Relaxed structures from a DFT study of an O vacancy near the interface of amorphous ZrO2 on amorphous Al2O3

They can include metastable forms and reference structures, such as a clean host or a free molecule. Learned potentials proposed many of the starting structures, and made any amorphous part.

A periodic cell (Al52O157Zr40, charge +1, net moment 1 μB), relaxed in r2SCAN:
249
Lattice="11 0 0 0 11 0 0 0 23.5601" pbc="T T T"
O 0.696 4.497 0.13
Zr 0.012 6.546 0.146
Al 3.273 7.123 0.081
Zr 4.611 2.244 0.43
Zr 1.101 9.448 0.384
O 9.603 3.078 0.502
O 3.719 5.394 0.546
O 7.08 7.243 0.501
O 2.3 0.132 0.589
Zr 8.117 1.785 0.822
Zr 4.465 9.975 1.043
O 10.097 8.271 1.052
Zr 8.04 8.894 1.068
O 1.666 7.531 1.263
O 4.367 7.759 1.418
O 8.579 10.93 1.436
O 7.427 4.965 1.575
O 0.834 1.917 1.667
O 6.303 9.797 1.749
Zr 5.334 5.776 1.881
O 4.345 1.06 2.001
O 4.989 3.661 2.015
Zr 10.996 3.786 2.147
O 10.206 5.845 2.11
O 0.767 9.765 2.406
O 6.963 1.621 2.607
O 3.338 9.858 2.729
Zr 2.067 0.575 2.779
O 1.615 4.297 3.06
Zr 10.632 8.011 3.068
O 8.491 8.915 3.123
Zr 2.948 7.91 3.237
Zr 8.28 5.309 3.375
O 3.926 6.13 3.375
O 6.65 6.669 3.385
Zr 7.405 10.767 3.416
O 9.48 3.553 3.549
Zr 5.161 2.384 3.601
O 1.246 7.005 3.9
O 3.254 1.622 4.106
O 6.95 3.924 4.244
O 9.039 0.673 4.255
O 9.37 6.92 4.407
O 0.971 0.694 4.497
O 6.06 9.564 4.465
Zr 2.635 4.986 4.597
O 4.396 3.909 4.724
Zr 7.446 7.916 4.891
Zr 8.355 2.482 5.029
O 10.926 8.924 4.979
O 6.462 1.447 5.165
O 3.394 8.362 5.169
O 1.788 3.39 5.642
Zr 10.399 10.783 5.56
O 8.513 9.555 5.697
O 7.476 5.984 5.798
Zr 2.327 1.407 5.992
Zr 5.799 4.741 6.041
Zr 10.877 7.117 6.087
Zr 4.747 9.44 6.113
O 4.152 0.405 6.206
O 1.583 5.91 6.185
O 10.025 1.93 6.298
O 10.158 5.117 6.257
O 4.16 5.931 6.462
O 7.665 3.409 6.733
O 6.453 8.319 6.667
O 1.272 10.869 6.825
O 4.809 3.235 7.236
Zr 0.71 4.127 7.204
Zr 5.762 1.43 7.357
O 1.108 8.085 7.482
O 7.782 0.799 7.641
Zr 8.469 5.196 7.564
Zr 7.762 9.709 7.578
Zr 2.888 6.898 7.683
O 9.45 7.211 7.677
O 9.894 10.406 7.663
O 1.52 2.355 7.916
O 5.766 10.389 7.906
O 3.785 8.738 8.04
O 6.395 5.199 8.066
Zr 9.567 1.599 8.278
O 9.981 3.742 8.431
Zr 0.736 9.858 8.485
O 1.56 5.452 8.571
O 3.79 1.004 8.715
Zr 5.075 4.094 9.133
O 6.082 2.265 9.273
O 8.048 8.928 9.416
O 0.047 0.791 9.542
O 4.116 6.067 9.463
Zr 4.264 10.206 9.471
O 8.559 5.564 9.612
Zr 2.196 1.809 9.776
O 3.167 3.651 9.912
Zr 9.463 7.395 9.88
O 2.166 10.364 9.924
O 8.915 2.186 10.132
O 0.002 8.739 10.083
O 2.225 7.402 10.437
Zr 1.977 5.339 10.532
O 0.762 3.664 10.605
Zr 9.595 4.042 10.643
O 6.009 10.722 10.566
O 5.676 3.918 11.129
O 10.709 6.035 11.071
Zr 4.397 7.115 11.171
O 4.022 9.032 11.237
Zr 5.88 1.713 11.271
Zr 7.691 9.811 11.278
O 3.887 1.358 11.368
Zr 10.127 0.881 11.502
O 8.604 7.899 11.641
Zr 1.528 9.005 11.58
O 1.342 1.45 11.744
O 7.988 0.719 12.017
O 6.252 6.612 12.083
O 8.271 4.456 12.175
O 3.271 5.886 12.249
O 10.198 2.773 12.32
Al 6.559 4.838 12.281
O 10.875 10.11 12.324
Al 0.915 3.158 12.359
Al 2.828 1.228 12.846
Al 10.809 6.294 12.861
O 0.792 4.815 13.139
Al 7.623 7.403 13.102
O 1.145 7.482 13.054
O 6.309 2.164 13.2
O 7.151 9.188 13.172
O 2.125 10.432 13.279
O 2.291 2.907 13.495
Al 8.003 1.461 13.672
O 9.161 6.328 13.679
Al 2.735 6.617 13.841
O 4.184 0.656 13.923
O 9.756 0.77 13.857
O 6.661 4.785 14.041
O 3.579 8.208 14.044
Al 0.29 10.703 14.051
Al 8.432 4.62 14.154
Al 3.536 10.005 14.39
O 8.638 2.899 14.537
Al 5.521 1.456 14.743
O 4.393 5.957 14.669
O 7.053 0.468 14.835
Al 1.576 4.065 14.813
O 6.809 7.402 14.875
Al 6.903 9.7 14.855
O 0.861 1.21 15.01
Al 10.231 2.155 15.07
Al 4.931 7.611 15.169
Al 5.442 4.734 15.299
O 1.961 5.813 15.262
O 10.852 3.874 15.427
O 5.184 9.512 15.367
O 10.817 9.671 15.394
O 5.181 3.014 15.555
O 8.251 9.193 15.877
O 2.908 10.633 15.928
O 8.43 5.267 15.975
Al 8.224 7.339 16.104
Al 2.185 1.272 16.195
O 2.365 3.142 16.155
O 10.006 7.098 16.377
O 9.671 1.26 16.506
Al 9.333 10.459 16.541
Al 10.241 5.197 16.591
Al 0.066 8.483 16.679
O 5.153 0.862 16.772
O 4.378 7.493 16.852
Al 2.209 6.227 17.003
O 5.882 4.97 17.072
Al 4.341 10.289 17.054
Al 5.464 2.496 17.256
O 1.634 7.915 17.33
O 7.214 2.852 17.527
Al 7.651 4.663 17.503
O 0.692 5.488 17.548
Al 8.525 1.704 17.742
O 7.38 7.219 17.692
O 8.024 0.028 17.814
O 10.351 9.719 17.814
O 2.494 1.496 17.909
Al 2.531 3.346 17.94
O 3.198 5.173 18.038
Al 5.653 7.729 18.015
O 9.551 4.338 18.071
O 5.618 9.499 18.14
O 3.055 10.065 18.387
O 4.403 3.148 18.561
Al 4.907 5.03 18.618
Al 2.171 8.661 18.855
Al 7.005 10.215 18.947
O 1.157 3.525 19.115
Al 0.144 5.035 19.223
O 7.612 5.121 19.247
O 9.112 2.072 19.333
Al 2.676 0.486 19.443
O 5.325 6.645 19.354
Al 10.695 10.373 19.423
Al 8.017 6.939 19.462
O 9.751 6.827 19.649
O 0.855 0.625 19.74
O 7.687 8.815 19.741
Al 8.799 3.844 19.777
O 0.7 8.981 19.816
O 1.137 6.226 20.152
O 3.051 7.915 20.161
O 6.683 0.438 20.257
O 2.745 1.997 20.445
Al 0.989 2.3 20.384
O 5.316 4.457 20.412
Al 3.964 3.219 20.562
Al 0.025 7.545 20.581
O 9.434 10.787 20.563
Al 8.246 1.294 20.722
O 10.251 4.237 20.726
O 3.728 10.629 20.769
Al 2.691 6.304 21.006
O 7.827 3.058 21.074
Al 5.697 6.085 21.171
O 7.27 6.924 21.197
O 2.967 4.516 21.343
Al 5.257 0.283 21.444
Al 7.235 8.656 21.446
Al 3.948 8.873 21.39
O 5.052 2.229 21.581
O 5.655 9.358 21.693
Al 6.357 3.457 21.855
O 4.307 6.95 21.943
O 0.421 2.394 22.087
O 0.047 8.057 22.289
Al 9.504 10.621 22.317
O 8.428 0.997 22.491
Al 10.317 3.839 22.539
O 6.326 5.062 22.597
O 8.393 9.281 22.608
O 1.93 6.341 22.652
O 9.382 5.486 22.935
O 3.092 8.918 23.045
Al 2.463 4.533 23.109
O 0.035 10.947 23.08
O 5.074 0.35 23.223
O 2.729 2.758 23.437
Al 1.24 1.513 23.491
O 6.557 2.694 23.512
Al 7.711 5.698 23.499

A periodic cell (Al52O157Zr40, charge +2), relaxed in r2SCAN:
249
Lattice="11 0 0 0 11 0 0 0 23.5601" pbc="T T T"
Al 3.313 7.105 0.045
O 0.745 4.474 0.115
Zr 0.062 6.522 0.113
Zr 1.163 9.437 0.339
Zr 4.644 2.231 0.389
O 2.371 0.124 0.547
O 9.654 3.075 0.492
O 3.746 5.381 0.534
O 7.131 7.245 0.485
Zr 8.162 1.806 0.774
Zr 4.547 9.957 0.994
O 10.141 8.21 1.085
Zr 8.116 8.858 1.114
O 1.693 7.54 1.219
O 4.438 7.731 1.372
O 7.517 4.955 1.489
O 8.637 10.944 1.455
O 0.884 1.868 1.636
Zr 5.424 5.739 1.802
O 6.362 9.777 1.757
O 4.417 1.062 1.981
O 5.071 3.655 1.955
Zr 0.076 3.732 2.134
O 10.332 5.783 2.086
O 0.839 9.781 2.359
O 7.083 1.691 2.598
Zr 2.128 0.534 2.724
O 3.431 9.852 2.688
Zr 10.879 7.892 3.027
O 1.663 4.14 3.162
Zr 3.179 7.878 3.205
O 8.573 8.984 3.185
Zr 8.386 5.307 3.262
O 6.799 6.684 3.315
Zr 7.524 10.835 3.342
O 4.114 6.082 3.376
Zr 5.225 2.394 3.55
O 9.554 3.515 3.529
O 1.541 6.88 3.708
O 3.322 1.572 4.09
O 7.06 3.993 4.221
O 9.488 6.886 4.315
O 1.043 0.71 4.496
O 6.28 9.673 4.521
O 9.044 0.554 4.566
O 4.448 3.898 4.638
Zr 2.657 5.047 4.598
Zr 7.53 7.939 4.846
O 0.223 8.848 4.864
O 6.511 1.537 5.13
Zr 8.447 2.533 5.086
O 3.604 8.355 5.143
Zr 10.644 10.622 5.539
Zr 2.465 1.442 5.936
O 1.966 3.443 5.856
Zr 5.842 4.761 5.914
O 7.438 6.108 5.852
O 8.989 9.005 5.96
O 1.393 6.003 6.081
Zr 4.87 9.518 6.126
O 4.28 0.482 6.241
Zr 10.55 7.27 6.227
O 10.13 2.385 6.311
O 9.969 5.27 6.354
O 4.026 5.846 6.377
O 7.507 3.466 6.724
O 6.565 8.475 6.692
O 1.406 10.925 6.856
O 4.8 3.234 7.104
Zr 0.536 4.194 7.115
Zr 5.984 1.555 7.243
O 7.997 0.878 7.474
Zr 2.778 6.938 7.474
O 0.988 8.168 7.47
Zr 7.941 9.776 7.607
O 10.072 10.514 7.631
Zr 8.323 5.28 7.71
O 9.299 7.255 7.923
O 3.707 8.825 7.898
O 5.878 10.534 7.94
O 6.266 5.32 8.011
O 1.018 2.436 8.139
Zr 9.867 1.682 8.255
O 9.818 3.909 8.518
O 1.394 5.619 8.521
Zr 0.901 9.876 8.571
O 3.559 1.033 8.784
Zr 4.908 4.168 8.921
O 6.044 2.432 9.196
O 3.934 6.091 9.309
Zr 4.297 10.205 9.355
O 8.155 9.284 9.538
O 0.123 0.626 9.664
O 3.023 3.736 9.713
O 8.402 5.644 9.766
Zr 2.075 1.887 9.856
Zr 9.37 7.474 10.028
O 9.04 2.102 10.083
O 0.027 8.724 10.104
O 2.319 10.201 10.154
Zr 1.918 5.424 10.436
O 5.741 0.103 10.611
O 5.222 8.729 10.641
O 0.734 3.757 10.719
Zr 9.525 4.07 10.66
O 2.461 7.579 10.677
O 5.483 4.194 11.021
Zr 5.556 2.01 11.148
O 10.638 6.103 11.132
Zr 4.478 6.928 11.06
Zr 7.11 9.721 11.296
Zr 10.101 0.869 11.527
O 3.635 1.73 11.457
O 8.375 7.99 11.687
Zr 1.378 8.993 11.725
O 1.204 1.463 11.844
O 8.089 0.398 11.976
O 8.185 4.401 12.178
O 3.183 5.774 12.207
O 6.196 6.56 12.2
O 10.091 2.744 12.303
Al 6.491 4.817 12.298
Al 0.801 3.209 12.443
O 10.781 10.082 12.394
Al 2.687 1.283 12.931
Al 10.719 6.284 12.944
O 6.381 2.189 12.982
O 1.076 7.445 13.127
Al 7.5 7.396 13.175
O 6.836 9.152 13.225
O 0.583 4.789 13.282
O 2.08 10.438 13.329
Al 8.033 1.407 13.571
O 2.176 2.94 13.574
O 9.039 6.326 13.682
O 4.176 0.663 13.825
Al 2.73 6.564 13.798
O 9.744 0.782 13.873
O 3.584 8.211 13.956
O 6.577 4.672 14.062
Al 0.232 10.701 14.109
Al 8.352 4.581 14.184
Al 3.531 10.02 14.421
Al 5.531 1.568 14.463
O 8.587 2.856 14.517
O 4.354 5.918 14.635
O 6.954 0.516 14.739
Al 1.49 4.078 14.89
O 6.746 7.326 14.92
Al 6.798 9.756 14.893
O 0.817 1.193 15.064
Al 10.169 2.139 15.129
Al 4.889 7.574 15.153
Al 5.363 4.677 15.321
O 1.946 5.813 15.263
O 5.113 9.502 15.43
O 10.768 9.641 15.42
O 10.796 3.818 15.531
O 5.146 2.901 15.553
O 8.181 9.192 15.828
O 2.949 10.724 15.936
O 8.393 5.226 15.981
Al 8.172 7.316 16.103
Al 2.141 1.299 16.242
O 2.346 3.156 16.188
O 9.953 7.08 16.373
O 9.597 1.202 16.515
Al 10.204 5.186 16.627
Al 9.286 10.404 16.57
Al 0.032 8.444 16.697
O 4.312 7.4 16.829
Al 2.22 6.231 17.003
O 5.831 4.918 17.069
Al 4.309 10.281 17.142
O 5.202 0.764 17.206
Al 5.451 2.427 17.299
O 1.611 7.91 17.326
O 7.196 2.838 17.53
Al 7.614 4.642 17.514
O 0.678 5.497 17.546
O 7.345 7.178 17.691
Al 8.455 1.64 17.756
O 10.308 9.667 17.831
O 7.979 10.955 17.821
O 2.453 1.508 17.942
Al 2.51 3.355 17.97
Al 5.599 7.641 17.997
O 9.537 4.343 18.1
O 3.172 5.169 18.069
O 5.549 9.378 18.191
O 2.979 10.05 18.388
O 4.372 3.147 18.582
Al 4.88 4.981 18.636
Al 2.134 8.635 18.863
Al 6.926 10.167 18.948
O 1.14 3.525 19.128
Al 0.123 5.03 19.224
O 9.097 2.033 19.317
O 7.588 5.101 19.256
O 5.308 6.589 19.362
Al 10.68 10.351 19.423
Al 2.663 0.473 19.451
Al 8 6.924 19.468
O 0.837 0.604 19.745
O 9.734 6.81 19.651
Al 8.791 3.814 19.769
O 7.659 8.783 19.759
O 0.681 8.962 19.826
O 3.052 7.893 20.143
O 1.119 6.215 20.158
O 6.685 0.401 20.266
Al 0.974 2.282 20.374
O 5.333 4.413 20.43
O 2.728 1.969 20.469
Al 3.959 3.183 20.557
Al 0.004 7.53 20.584
O 9.425 10.748 20.564
Al 8.248 1.255 20.716
O 10.242 4.206 20.721
O 3.748 10.604 20.751
Al 2.691 6.285 20.974
O 7.824 3.024 21.062
Al 5.699 6.056 21.164
O 7.285 6.891 21.235
O 2.977 4.503 21.316
Al 5.27 0.262 21.43
Al 3.969 8.848 21.362
Al 7.25 8.637 21.477
O 5.049 2.203 21.581
O 5.664 9.332 21.718
Al 6.355 3.446 21.826
O 4.319 6.932 21.923
O 0.436 2.378 22.08
O 0.061 8.057 22.287
Al 9.533 10.594 22.313
O 8.465 0.976 22.483
Al 10.353 3.825 22.523
O 6.317 5.046 22.608
O 1.96 6.327 22.631
O 8.416 9.265 22.645
O 9.431 5.483 22.899
O 3.13 8.901 23.024
Al 2.497 4.518 23.083
O 0.075 10.931 23.058
O 5.143 0.342 23.21
O 2.76 2.747 23.415
Al 7.748 5.725 23.4
Al 1.281 1.491 23.452
O 6.588 2.681 23.479

A periodic cell (Al52O157Zr40), relaxed in r2SCAN:
249
Lattice="11 0 0 0 11 0 0 0 23.5601" pbc="T T T"
O 0.694 4.498 0.134
Al 3.272 7.123 0.075
Zr 0.011 6.547 0.156
Zr 4.611 2.242 0.424
Zr 1.101 9.452 0.38
O 9.595 3.083 0.512
O 3.715 5.395 0.542
O 7.077 7.236 0.517
O 2.298 0.138 0.575
Zr 8.114 1.778 0.824
O 10.09 8.275 1.05
Zr 4.47 9.972 1.04
Zr 8.03 8.901 1.065
O 1.662 7.534 1.261
O 4.367 7.759 1.409
O 8.588 10.925 1.42
O 7.425 4.963 1.598
O 0.836 1.928 1.662
O 6.302 9.805 1.755
Zr 5.335 5.774 1.876
O 4.334 1.059 1.992
O 4.987 3.656 2.002
O 10.211 5.851 2.111
Zr 10.99 3.794 2.157
O 0.763 9.778 2.397
O 6.95 1.603 2.592
O 3.33 9.858 2.712
Zr 2.071 0.582 2.766
O 1.605 4.303 3.072
Zr 10.629 8.023 3.062
O 8.487 8.919 3.116
Zr 2.952 7.913 3.236
Zr 8.27 5.317 3.41
O 3.92 6.128 3.366
O 6.629 6.68 3.378
Zr 7.408 10.766 3.451
Zr 5.168 2.376 3.594
O 9.479 3.577 3.57
O 1.24 7.026 3.904
O 3.273 1.6 4.107
O 9.063 0.708 4.203
O 6.928 3.903 4.226
O 9.376 6.934 4.398
O 6.037 9.55 4.449
O 0.969 0.719 4.472
Zr 2.64 4.994 4.609
O 4.389 3.906 4.7
Zr 7.443 7.926 4.872
Zr 8.345 2.479 5.025
O 10.897 8.94 4.969
O 6.476 1.417 5.143
O 3.398 8.373 5.15
Zr 10.394 10.81 5.535
O 8.455 9.643 5.647
O 1.798 3.396 5.652
O 7.513 5.956 5.708
Zr 2.324 1.403 5.976
Zr 5.801 4.755 5.996
Zr 10.883 7.139 6.083
Zr 4.751 9.438 6.125
O 1.587 5.922 6.178
O 4.135 0.409 6.254
O 10.023 1.933 6.286
O 10.185 5.152 6.289
O 4.149 5.919 6.448
O 6.474 8.288 6.648
O 7.712 3.431 6.723
O 1.28 10.86 6.79
O 4.851 3.261 7.199
Zr 0.736 4.128 7.229
Zr 5.739 1.415 7.424
Zr 8.486 5.222 7.541
O 1.087 8.09 7.47
Zr 7.777 9.685 7.574
O 9.902 10.434 7.595
O 7.768 0.796 7.656
Zr 2.87 6.91 7.687
O 9.379 7.292 7.653
O 1.561 2.326 7.924
O 5.795 10.351 7.888
O 6.42 5.283 7.984
O 3.761 8.739 7.972
Zr 9.534 1.612 8.262
O 10.006 3.733 8.432
Zr 0.731 9.879 8.471
O 1.563 5.451 8.562
O 3.965 1.034 8.823
Zr 5.103 4.202 9.059
O 6.179 2.406 9.22
O 4.145 6.097 9.446
O 10.966 0.733 9.539
O 8.318 9.217 9.484
Zr 4.303 10.066 9.523
O 8.593 5.574 9.58
Zr 2.285 1.799 9.774
O 3.215 3.677 9.818
O 2.183 10.434 9.842
Zr 9.47 7.431 9.909
O 8.919 2.195 10.14
O 0.042 8.727 10.067
O 2.282 7.426 10.292
Zr 2.108 5.367 10.523
O 0.813 3.732 10.638
Zr 9.616 4.062 10.631
O 5.899 10.928 10.568
Zr 5.744 1.845 11.138
O 5.638 4.018 11.08
O 10.674 6.078 11.095
Zr 4.514 7.283 11.087
Zr 7.326 9.616 11.208
O 3.799 1.555 11.429
O 3.736 9.114 11.42
Zr 10.165 0.87 11.486
O 8.466 7.833 11.601
Zr 1.576 8.977 11.566
O 1.332 1.458 11.737
O 8.151 0.451 11.954
O 8.269 4.472 12.166
O 3.284 5.951 12.211
O 6.195 6.576 12.184
O 10.206 2.74 12.291
Al 6.543 4.83 12.29
O 10.945 10.129 12.303
Al 0.916 3.178 12.359
Al 2.785 1.231 12.883
Al 10.802 6.297 12.873
O 6.462 2.167 13.008
O 1.157 7.479 13.023
Al 7.577 7.36 13.135
O 0.734 4.803 13.192
O 7.029 9.119 13.195
O 2.132 10.476 13.376
O 2.26 2.906 13.532
Al 8.102 1.377 13.559
O 9.141 6.332 13.698
O 4.261 0.649 13.841
Al 2.77 6.612 13.815
O 9.809 0.752 13.868
Al 8.428 4.581 14.15
O 6.642 4.673 14.057
O 3.575 8.207 14.137
Al 0.329 10.691 14.06
Al 3.587 10.024 14.428
Al 5.616 1.549 14.454
O 8.658 2.85 14.483
O 4.398 5.894 14.67
O 7.032 0.488 14.756
Al 1.552 4.088 14.832
O 6.792 7.327 14.914
Al 6.874 9.716 14.858
O 0.863 1.208 15.068
Al 10.234 2.136 15.094
Al 4.928 7.56 15.194
Al 5.42 4.651 15.314
O 1.964 5.835 15.251
O 5.198 9.504 15.443
O 10.828 9.65 15.396
O 10.847 3.849 15.472
O 5.215 2.864 15.572
O 8.239 9.187 15.848
O 8.437 5.224 15.975
O 3.041 10.771 15.95
Al 8.211 7.319 16.099
Al 2.191 1.327 16.223
O 2.392 3.185 16.168
O 9.989 7.089 16.39
O 9.648 1.234 16.509
Al 9.334 10.432 16.547
Al 10.248 5.192 16.607
Al 0.065 8.463 16.684
O 4.329 7.387 16.859
Al 2.258 6.247 16.994
O 5.859 4.907 17.072
Al 4.349 10.301 17.164
Al 5.494 2.431 17.33
O 1.631 7.918 17.336
O 5.266 0.76 17.368
O 7.242 2.854 17.536
Al 7.647 4.66 17.508
O 0.717 5.497 17.54
O 7.36 7.169 17.683
Al 8.509 1.665 17.753
O 10.354 9.701 17.817
O 8.026 10.984 17.816
O 2.464 1.536 17.934
Al 2.52 3.38 17.962
Al 5.618 7.641 18.011
O 9.573 4.365 18.103
O 3.189 5.176 18.071
O 5.557 9.37 18.203
O 2.984 10.067 18.392
O 4.392 3.163 18.592
Al 4.898 4.987 18.639
Al 2.137 8.653 18.873
Al 6.921 10.22 18.913
O 1.147 3.538 19.135
Al 0.134 5.045 19.217
O 9.115 2.059 19.331
O 7.604 5.111 19.251
Al 2.667 0.498 19.445
O 5.308 6.592 19.367
Al 10.682 10.37 19.427
Al 8.005 6.944 19.461
O 0.841 0.626 19.744
O 9.737 6.834 19.653
O 7.674 8.828 19.714
Al 8.797 3.836 19.78
O 0.679 8.979 19.838
O 1.123 6.231 20.158
O 3.045 7.911 20.16
O 6.682 0.419 20.27
Al 0.974 2.3 20.39
O 2.728 1.992 20.471
O 5.327 4.433 20.451
Al 3.958 3.206 20.573
Al 0.006 7.542 20.596
O 9.432 10.783 20.574
Al 8.241 1.277 20.721
O 10.239 4.239 20.739
O 3.729 10.626 20.759
Al 2.684 6.301 21.001
O 7.818 3.043 21.065
Al 5.698 6.076 21.185
O 7.257 6.937 21.184
O 2.963 4.516 21.34
Al 5.254 0.279 21.443
Al 7.231 8.674 21.418
Al 3.945 8.872 21.384
O 5.046 2.216 21.589
O 5.647 9.354 21.698
Al 6.353 3.456 21.852
O 4.304 6.945 21.942
O 0.411 2.396 22.093
O 0.041 8.057 22.299
Al 9.496 10.618 22.327
O 8.425 0.997 22.492
Al 10.311 3.841 22.548
O 6.343 5.062 22.609
O 1.927 6.34 22.65
O 8.382 9.277 22.602
O 9.38 5.49 22.945
O 3.087 8.917 23.038
Al 2.459 4.535 23.108
O 0.032 10.947 23.079
O 5.077 0.345 23.222
O 2.728 2.762 23.432
Al 1.238 1.518 23.489
O 6.557 2.693 23.509
Al 7.716 5.691 23.528

A periodic cell (Al52O157Zr40, charge +1, net moment 1 μB), relaxed in r2SCAN:
249
Lattice="11 0 0 0 11 0 0 0 23.5601" pbc="T T T"
Al 3.325 7.106 0.035
O 0.75 4.48 0.115
Zr 0.07 6.529 0.119
Zr 1.17 9.447 0.348
Zr 4.646 2.242 0.401
O 2.37 0.137 0.537
O 9.655 3.08 0.492
O 3.754 5.38 0.525
O 7.154 7.244 0.486
Zr 8.161 1.813 0.78
Zr 4.555 9.96 0.979
O 10.153 8.221 1.082
Zr 8.124 8.863 1.113
O 1.71 7.545 1.211
O 4.452 7.729 1.358
O 8.642 10.952 1.449
O 7.515 4.949 1.51
O 0.889 1.881 1.639
O 6.367 9.777 1.75
Zr 5.421 5.741 1.819
O 4.413 1.07 1.984
O 5.066 3.659 1.964
Zr 0.07 3.747 2.148
O 10.334 5.795 2.088
O 0.838 9.787 2.361
O 7.072 1.692 2.593
O 3.419 9.855 2.641
Zr 2.132 0.546 2.728
Zr 10.864 7.897 3.037
O 1.653 4.162 3.168
Zr 3.167 7.882 3.172
O 8.58 8.986 3.179
Zr 8.366 5.308 3.299
O 6.788 6.696 3.31
Zr 7.523 10.84 3.344
O 4.1 6.082 3.369
O 9.544 3.519 3.536
Zr 5.219 2.401 3.571
O 1.529 6.891 3.711
O 3.322 1.571 4.098
O 7.04 3.993 4.231
O 9.481 6.889 4.317
O 1.04 0.713 4.493
O 6.295 9.688 4.525
O 9.037 0.556 4.56
Zr 2.649 5.066 4.621
O 4.436 3.906 4.656
Zr 7.524 7.95 4.855
O 0.213 8.845 4.87
O 6.499 1.543 5.131
Zr 8.431 2.531 5.102
O 3.635 8.42 5.053
Zr 10.64 10.623 5.54
O 1.966 3.438 5.838
O 7.432 6.104 5.832
Zr 5.81 4.781 5.943
Zr 2.451 1.435 5.955
O 8.98 9.01 5.959
O 1.379 5.995 6.09
Zr 4.855 9.517 6.131
O 4.274 0.487 6.244
Zr 10.558 7.247 6.228
O 10.123 2.368 6.302
O 9.954 5.249 6.331
O 4.002 5.888 6.378
O 7.496 3.467 6.732
O 6.557 8.478 6.69
O 1.403 10.9 6.844
O 4.803 3.264 7.146
Zr 0.526 4.171 7.102
Zr 5.964 1.569 7.268
O 7.989 0.889 7.462
O 0.983 8.143 7.476
Zr 2.744 6.903 7.578
Zr 7.934 9.791 7.601
O 10.066 10.521 7.618
Zr 8.324 5.267 7.703
O 9.303 7.23 7.913
O 3.696 8.819 7.875
O 5.882 10.545 7.947
O 6.265 5.34 8.006
O 1.037 2.402 8.106
Zr 9.867 1.674 8.257
O 9.816 3.888 8.508
O 1.349 5.53 8.503
Zr 0.884 9.855 8.578
O 3.59 1.038 8.774
Zr 4.939 4.197 8.984
O 6.056 2.406 9.217
O 3.902 6.072 9.329
Zr 4.304 10.193 9.346
O 8.212 9.316 9.522
O 0.127 0.626 9.655
O 3.044 3.705 9.699
Zr 2.092 1.871 9.844
O 8.395 5.619 9.751
Zr 9.371 7.46 10.021
O 9.04 2.09 10.078
O 10.985 8.744 10.088
O 2.317 10.205 10.111
Zr 1.958 5.405 10.425
O 2.285 7.502 10.426
O 5.421 8.663 10.384
O 5.681 0.058 10.688
O 0.727 3.749 10.713
Zr 9.522 4.061 10.658
O 5.498 4.126 11.051
O 10.597 6.096 11.139
Zr 4.392 7.107 11.088
Zr 5.559 1.987 11.169
Zr 7.129 9.705 11.257
Zr 10.12 0.844 11.519
O 3.63 1.731 11.462
O 8.35 7.966 11.669
Zr 1.429 8.941 11.691
O 1.207 1.46 11.841
O 8.104 0.388 11.965
O 8.173 4.423 12.183
O 3.132 5.831 12.213
O 6.131 6.579 12.223
O 10.081 2.726 12.297
Al 6.467 4.851 12.293
Al 0.791 3.204 12.433
O 10.839 10.078 12.378
Al 2.687 1.275 12.933
Al 10.701 6.28 12.939
O 6.405 2.167 12.991
O 1.069 7.435 13.112
Al 7.464 7.395 13.161
O 6.817 9.153 13.204
O 0.542 4.773 13.295
O 2.089 10.451 13.36
Al 8.051 1.389 13.563
O 2.167 2.942 13.573
O 9.019 6.342 13.693
O 4.191 0.665 13.828
Al 2.716 6.578 13.815
O 9.757 0.761 13.876
O 6.564 4.661 14.061
O 3.539 8.208 14.09
Al 0.265 10.689 14.095
Al 8.342 4.574 14.163
Al 3.532 10.027 14.441
Al 5.554 1.557 14.456
O 8.598 2.849 14.51
O 6.971 0.502 14.75
O 4.342 5.901 14.664
Al 1.48 4.079 14.884
O 6.731 7.338 14.926
Al 6.801 9.737 14.882
O 0.823 1.194 15.073
Al 10.177 2.13 15.124
Al 4.875 7.561 15.189
Al 5.356 4.655 15.325
O 1.925 5.813 15.267
O 10.785 9.639 15.418
O 5.127 9.513 15.463
O 5.16 2.869 15.572
O 10.801 3.804 15.552
O 8.194 9.183 15.816
O 8.391 5.222 15.976
O 2.984 10.763 15.955
Al 8.177 7.305 16.086
Al 2.146 1.318 16.243
O 2.356 3.172 16.188
O 9.958 7.074 16.374
O 9.605 1.2 16.515
Al 10.207 5.18 16.625
Al 9.295 10.402 16.556
Al 0.035 8.441 16.693
O 4.311 7.386 16.862
Al 2.219 6.231 17.004
O 5.83 4.905 17.073
Al 4.326 10.288 17.158
O 5.228 0.757 17.327
Al 5.462 2.423 17.323
O 1.612 7.909 17.328
O 7.208 2.84 17.542
Al 7.617 4.646 17.514
O 0.678 5.498 17.553
O 7.352 7.173 17.685
Al 8.466 1.638 17.755
O 10.313 9.666 17.828
O 7.989 10.953 17.816
O 2.45 1.523 17.947
Al 2.506 3.367 17.973
Al 5.609 7.636 18.007
O 9.537 4.347 18.102
O 3.168 5.173 18.078
O 5.548 9.366 18.21
O 2.978 10.053 18.389
O 4.371 3.157 18.594
Al 4.88 4.984 18.639
Al 2.137 8.637 18.862
Al 6.923 10.181 18.938
O 1.137 3.53 19.136
Al 0.12 5.038 19.229
O 9.109 2.033 19.317
O 7.591 5.106 19.258
Al 2.67 0.479 19.447
O 5.313 6.586 19.368
Al 10.682 10.352 19.419
Al 8.009 6.931 19.463
O 9.744 6.809 19.648
O 0.842 0.604 19.744
O 7.672 8.797 19.747
Al 8.791 3.815 19.767
O 0.684 8.964 19.825
O 3.057 7.898 20.143
O 1.124 6.219 20.16
O 6.695 0.403 20.271
Al 0.977 2.281 20.375
O 5.337 4.417 20.439
O 2.73 1.971 20.473
Al 3.962 3.186 20.557
Al 0.01 7.533 20.586
O 9.434 10.753 20.568
Al 8.255 1.258 20.716
O 10.237 4.214 20.725
O 3.758 10.61 20.747
Al 2.699 6.288 20.971
O 7.821 3.023 21.053
Al 5.715 6.061 21.166
O 7.289 6.908 21.217
O 2.978 4.505 21.312
Al 5.276 0.273 21.43
Al 3.977 8.855 21.358
Al 7.259 8.65 21.465
O 5.054 2.206 21.576
O 5.67 9.338 21.72
Al 6.358 3.451 21.825
O 4.329 6.934 21.919
O 0.438 2.384 22.08
O 0.064 8.057 22.287
Al 9.536 10.603 22.318
O 8.47 0.986 22.484
Al 10.358 3.832 22.528
O 6.343 5.054 22.604
O 1.967 6.331 22.627
O 8.419 9.273 22.641
O 9.438 5.487 22.907
O 3.139 8.907 23.017
Al 2.5 4.523 23.082
O 0.077 10.935 23.061
O 5.153 0.355 23.209
O 2.764 2.754 23.413
Al 7.762 5.712 23.433
Al 1.284 1.502 23.456
O 6.589 2.691 23.479
